Calculated properties

compound	system	functional	remark	initial-state O 1s binding-energy shift (relative to its element's mean in the defect-free film) [eV]	initial-state O 1s binding-energy shift (relative to the same atom without the defect) [eV]
InGaZnO4 with an amorphous structure	O atom (bonded to 2 Ga and 1 Zn; 2.32 Å from the defect) at an O vacancy holding one H (charge -1; as H on metal; the missing O was bonded to 3 In and 1 Ga; nearest metals In at 1.6 Å, In at 1.8 Å, In at 2.2 Å, Zn at 3.5 Å and Ga at 3.6 Å)	r2SCAN	not checked against measurements; a learned potential made the glass; metals trap two of the electrons, and in HSE06 such forms are almost never as stable as charge +1; without the cell's charged background, about 0.2 eV higher per unit of positive charge; with the core hole its sign may differ	-0.61	-0.28